Si: silicon with 1 As and 3 Si added, in charge state +2, structure 74e868 by r2SCAN => energy difference ΔE with respect to the starting configuration -2.49 eV